DFT results

compound	symmetry	case	theory	remark	result
initially bare anatase TiO<sub>2</sub>(101) surface at an adsorbed HBr coverage of 5.2 nm⁻²	-	removal of one surface atom as H2O(g), periodic surface cell, 1.16 nm² in area	HSE06//r²SCAN+rVV10	not checked against measurements; an upper bound	minimum removal energy over the sites sampled, any ligands coming from the surface 1.40 eV
adsorbate-free Mo (110) facet	-	surface Mo atom (bonded to H and 10 Mo, and to Si of the adsorbate; 0.1 Å above the adsorbate-free surface's top heavy atom; one of 3 alike) beside reacted SiH3(NiPr2) (split into C6H16NSi (on Mo) and H (on Mo)), θ = 0.89 nm⁻²	r²SCAN ΔSCF on r²SCAN+rVV10 geometries	its lab check passed, but had no case like this; other products may be lower	E<sub>B</sub>(Mo 3d5/2) (E<sub>F</sub> = 0, calibrated to one experimental line) 227.66 eV; E<sub>B</sub>(Mo 3d5/2) − E<sub>B</sub>(substrate Mo 3d5/2) -0.24 eV; initial-state term of ΔE<sub>B</sub>(Mo 3d5/2) relative to the substrate line -0.16 eV; relaxation contribution to the Mo 3d5/2 chemical shift with respect to the substrate peak -0.08 eV
Mn substituting for Al at the Σ3 (112)[1-10] symmetric tilt grain boundary in CsCl-type RuAl	-	substituting on the most compressed Al site, one solute atom per 0.87 nm²	r2SCAN	not checked against measurements; the host has moments that may be an artifact	solute binding energy relative to a substitutional site in bulk RuAl, negative if bound -0.06 eV
α-cristobalite SiO<sub>2</sub>(101) with single silanols (one OH per surface Si) at 4.9 per nm²	-	reaction O-Zr(C5H5)(NMe2)2* + H → O-Zr(C5H5)(NMe2)* + HNMe2 (ligand's removal by a hydrogen atom; following O-H* + ZrCp(NMe2)3 → O-Zr(C5H5)(NMe2)2* + HNMe2; the grafted Zr is bonded to one O of the surface), slab model with a 1.63 nm² lateral cell	ωB97M-V//r²SCAN+rVV10	not checked against measurements	apparent barrier referenced to separated reactants -0.26 eV
first transition state in the aqueous cleavage of the Ge-Ge bond of GeF3-GeH3 (a cluster model of germanium) by HF	-	3 further explicit waters, etchant at 1 mol/L, associative path; at this point: Ge-F forms and H transfer	ωB97M-V/SMD//B3LYP-D4	-	WBI(Ge–Ge_leaving) 0.90; IAO net charge q(Ge) of the central atom 1.46 e; IAO charge q(Ge) of the leaving atom 0.36 e; Ge-F Wiberg bond order (forming bond) 0.16
reaction Rh(acac)(cod)* → Rh(CH3C(O)CHC(CH2)O)(cod)* + H* on Rh(111) precovered with 5.7 NH per nm²	-	1.57 nm² cell, acac: acetylacetonate, cod: 1,5-cyclooctadiene	optB88-vdW//rev-vdW-DF2	the same calculation in rev-vdW-DF2 missed its lab check on clean surfaces' barriers; any barrier to entering the layer is left out	transition-state energy referenced to the vapor-phase reactant 0.04 eV
InGaZnO<sub>4</sub>	No. 10	V<sub>Zn</sub>-H<sub>i</sub>, ordered-cation model, N↑ − N↓ equivalent to 1 μB at q = 0 and 0 μB at q = -1	DD-r²SCAN	one charge is never the lowest (negative U); such values missed their lab check	vertical emission energy for radiative electron capture at charge state 0 1.04 eV; E<sub>opt</sub> (vertical), hole photoionization to the valence band from charge 0 3.04 eV
diamond cubic Si	Fd-3m	Zn on Si's site, charge -1, spin 1/2, about Cs symmetry, nucleus: Si with 4 Si at 2.35 to 2.36 Å, 3.8 Å from the atom with the most spin	DD-PBE0 on HSE06 geometries	the isotropic part lacks core polarization	Fermi-contact hyperfine coupling a for silicon-29 -12.2 MHz; b(²⁹Si) (A∥ = a + 2b) -4.20 MHz
SiMe2(NMe2)2 adsorbed on 4H-SiC(0001), with one OH on each top Si atom	-	not dissociated, surface concentration 1.02E14 cm-2	r²SCAN+rVV10	an idealized termination	E<sub>def</sub>(surface) 0.15 eV; adsorbate distortion energy 0.13 eV; interaction energy between the distorted adsorbate and distorted surface -0.87 eV; nonlocal vdW term of the adsorption energy -0.46 eV
clean monoclinic HfO<sub>2</sub>(-111)	-	ordered monolayer of the thiol C8H18S (R-SH → RS* + H*, R = octyl, H* on a surface anion)	BEEF-vdW on rev-vdW-DF2 geometries	not checked against measurements; a small difference, which magnifies errors; at one density or more, protons moved, so the layer isn't quite the equation's product	energy change per molecule added on taking the packing density from 2.29 to 4.58 per nm² (negative if energy is released) -0.6 eV
wurtzite AlN	P63mc	Ge on Al's site, net spin 0 μB at charge +1 and 1 μB at charge 0	HSE06	one charge is never the lowest (negative U)	mass-weighted atomic displacement between the relaxed +1 and 0 charge states 2.31 amu^½ Å; largest atomic displacement between the +1 and 0 charge states 0.19 angstrom
TiSi(210) surface reaction HN(CH<sub>3</sub>)<sub>2</sub>* → N(CH<sub>3</sub>)<sub>2</sub>* + H* (Si-terminated slab, cell edges b < c < a)	-	-	harmonic transition-state theory on rev-vdW-DF2	this method missed its lab check on barriers	200 °C forward rate constant, log10(k/s⁻¹) 4.0; 300 °C forward rate constant, log10(k/s⁻¹) 5.8; 400 °C forward rate constant, log10(k/s⁻¹) 7.0; log10 of the reverse rate constant in s⁻¹ at 300 °C, per site at unit coverages 7.6; log10 of the reaction probability per incident gas molecule at 300 °C -0.1